Q: What does GGA-PBEsol give for a niobium atom occupying a palladium lattice site in B2 PdCu (space group Pm-3m, cubic) (1-in-16 replacement) (remark: doubtful: the average over energy may be far from the value at the Fermi level itself, and can even change the other way)?
A: The density of states within about 0.4 eV of the Fermi level is 0.545 states/eV per atom.

Q: What does HSE give for a neutral vacancy on the nitrogen sublattice in Zr3N2 (space group Immm, orthorhombic) (35-site supercell)?
A: The density of states within about 0.4 eV of the Fermi level is 0.355 states/eV per atom.

Task: estimate the HSE12s result for a silicon atom occupying a carbon lattice site (site 4 of 4) in Ta7NbC8 (space group P2/m, monoclinic) (1-in-16 replacement).
Answer: density of states within about 0.4 eV of the Fermi level 0.263 states/eV per atom

Q: What does GGA-PBEsol give for neutral antisite copper on the gold sublattice (11-fold site) in MnAu5Cu (space group P4/mmm, tetragonal) (28-site supercell)?
A: The density of states within about 0.4 eV of the Fermi level is 0.326 states/eV per atom, the spin polarisation near the Fermi level is -22.22 %, the net spin moment of the cell is 18.64 μB and the largest spin moment on one atom is 4.237 μB.

Q: What does r²SCAN give for a neutral H interstitial in In8N5P3 (space group Pm) (32-atom cell)?
A: The density of states within about 0.4 eV of the Fermi level is 0.077 states/eV per atom.

Q: What does GGA-PBEsol give for VRh3 (space group Pm-3m)?
A: The density of states within about 0.4 eV of the Fermi level is 0.731 states/eV per atom.

Task: estimate the vdW-DF3-opt2 result for Cu2ZnGeSe3Te (space group Cm, monoclinic).
Answer: density of states within about 0.4 eV of the Fermi level 0.156 states/eV per atom

Q: What does HSE give for a neutral Ge vacancy in tetragonal GeP (space group I4mm) (32-atom cell)?
A: The density of states within about 0.4 eV of the Fermi level is 0.214 states/eV per atom.

Task: estimate the r2SCAN+SOC result for La2AsSe (space group I41/amd).
Answer: density of states within about 0.4 eV of the Fermi level 0.416 states/eV per atom

Q: What does AM05 give for a neutral Pt vacancy (site 1 of 4) in Pt9Cu2In (space group P4/mmm) (24-atom cell)?
A: The density of states within about 0.4 eV of the Fermi level is 0.865 states/eV per atom.

Task: estimate the MS0 result for a neutral vacancy on the niobium sublattice (site 3 of 3) in Nb5Ir7 (space group Pmm2, orthorhombic) (24-site supercell).
Answer: density of states within about 0.4 eV of the Fermi level 0.813 states/eV per atom

Q: What does WC give for TiPt6Sn (space group P4/mmm, tetragonal)?
A: The density of states within about 0.4 eV of the Fermi level is 0.457 states/eV per atom.

Task: estimate the LDA result for neutral antisite hafnium on the arsenic sublattice (site 2 of 2) in Ca3Sc2HfAs6 (space group C2/m, monoclinic) (36-site supercell).
Answer: density of states within about 0.4 eV of the Fermi level 0.262 states/eV per atom

Q: What does GGA-PBEsol give for the (11-20) face of HfPo (space group P63/mmc, hexagonal) (7.4 Å thick layer)?
A: The density of states within about 0.4 eV of the Fermi level is 0.607 states/eV per atom.

Q: What does AM05+U give for a bromine atom occupying a sulfur lattice site in UOS (space group P4/nmm, tetragonal) (1-in-8 replacement) (remark: doubtful)?
A: The density of states within about 0.4 eV of the Fermi level is 0.155 states/eV per atom and the spin polarisation near the Fermi level is 66.68 %.

Q: What does r²SCAN give for Ag3In5 (space group Pmm2, orthorhombic)?
A: The density of states within about 0.4 eV of the Fermi level is 0.363 states/eV per atom.

Task: estimate the HSE result for Mg2HfZrRh4 (space group P4/mmm, tetragonal).
Answer: density of states within about 0.4 eV of the Fermi level 0.189 states/eV per atom

Q: What does r²SCAN give for a germanium atom occupying an aluminum lattice site in NbCo3Al2 (space group P4/mmm, tetragonal) (1-in-8 replacement)?
A: The density of states within about 0.4 eV of the Fermi level is 0.477 states/eV per atom.

Task: estimate the HSE result for Mo4WAl (space group C2/m, monoclinic).
Answer: density of states within about 0.4 eV of the Fermi level 0.411 states/eV per atom

Task: estimate the HSE result for a neutral nitrogen interstitial in Y4PdGa12 (space group Im-3m, cubic) (34-site supercell).
Answer: density of states within about 0.4 eV of the Fermi level 0.221 states/eV per atom

Task: estimate the r2SCAN+SOC result for neutral antisite platinum on the sulfur sublattice in La6PtSe3S2 (space group P-1, triclinic) (36-site supercell).
Answer: density of states within about 0.4 eV of the Fermi level 0.618 states/eV per atom

Q: What does optPBE-vdW give for Rh4Ni (space group I4/m, tetragonal)?
A: The density of states within about 0.4 eV of the Fermi level is 1.549 states/eV per atom.

Q: What does HSE give for a cadmium atom occupying a silver lattice site (site 1 of 2) in Ag6InSb (space group P-6m2, hexagonal) (1-in-18 replacement)?
A: The density of states within about 0.4 eV of the Fermi level is 0.232 states/eV per atom.

Q: What does LDA+U give for MgFeBi2O6 (space group R3)?
A: The density of states within about 0.4 eV of the Fermi level is 0.318 states/eV per atom, the spin polarisation near the Fermi level is 75.35 % and the largest spin moment on one atom is 3.710 μB.

Task: estimate the r2SCAN+D3(BJ) result for neutral antisite titanium on the hafnium sublattice in Hf2TiS2Se4 (space group P-3m1, trigonal) (36-site supercell) (remark: doubtful: the average over energy may be far from the value at the Fermi level itself, and can even change the other way).
Answer: density of states within about 0.4 eV of the Fermi level 0.224 states/eV per atom

Task: estimate the GGA-PBEsol result for a neutral hydrogen interstitial in Ag7Al (space group P-1, triclinic) (24-site supercell).
Answer: density of states within about 0.4 eV of the Fermi level 0.259 states/eV per atom

Task: estimate the r²SCAN result for a sulfur atom occupying a phosphorus lattice site in FePdP (space group P4/nmm, tetragonal) (1-in-8 replacement).
Answer: density of states within about 0.4 eV of the Fermi level 0.851 states/eV per atom

Task: estimate the GGA-PBEsol result for neutral antisite copper on the silicon sublattice (next to 2 Cu, 4 Hf, 1 Si and 2 Ti) in Hf2TiCu4Si4 (space group C2/m, monoclinic) (33-site supercell).
Answer: density of states within about 0.4 eV of the Fermi level 0.410 states/eV per atom

Q: What does r2SCAN+D3(BJ)-ATM give for a niobium atom occupying a scandium lattice site in SrScPt2In (space group I-4m2, tetragonal) (1-in-5 replacement)?
A: The density of states within about 0.4 eV of the Fermi level is 0.651 states/eV per atom.

Task: estimate the HSE result for a neutral vacancy on the rhodium sublattice in Zr3IrRh2Zn3 (space group P31m, trigonal) (27-site supercell).
Answer: density of states within about 0.4 eV of the Fermi level 0.585 states/eV per atom

Q: What does LDA give for a neutral vacancy on the rhodium sublattice (14-fold site) in CrRh4Ga3 (space group R-3m, rhombohedral) (32-site supercell)?
A: The density of states within about 0.4 eV of the Fermi level is 0.646 states/eV per atom, the spin polarisation near the Fermi level is 52.07 %, the net spin moment of the cell is 13.14 μB and the largest spin moment on one atom is 3.228 μB.

Task: estimate the r²SCAN result for an indium atom occupying a silver lattice site (site 1 of 2) in MnAu12Ag3 (space group P4/mmm, tetragonal) (1-in-6 replacement).
Answer: density of states within about 0.4 eV of the Fermi level 0.289 states/eV per atom, spin polarisation near the Fermi level -5.62 %, net spin moment of the cell 9.264 μB and largest spin moment on one atom 4.467 μB